DFT results

[r²SCAN] In7GeIrO8 in F-43m, cubic, absolute temperature 600 K: frequency at which the normalised accumulated lattice thermal conductivity reaches 50% = 41 1/cm, frequency at which the normalised accumulated lattice thermal conductivity reaches 90% = 110 1/cm
[r²SCAN+rVV10] PaOBr3 in C2/m, monoclinic, absolute temperature 300 K: frequency at which the normalised accumulated lattice thermal conductivity reaches 50% = 78 1/cm, frequency at which the normalised accumulated lattice thermal conductivity reaches 90% = 491 1/cm